Task: estimate the r²SCAN (VASP, relaxed, force limit: 0.02, mesh: 3, spin orbit: False) result for the thick, rough Si(001)/SiO2 interface model A with one As atom hopping along Si(1+)-Si(2+)-O (entry #16, Si-Si distance 2.37 Å, Si-O-Si angle 136 degrees).
Answer: migration barrier 1.83 eV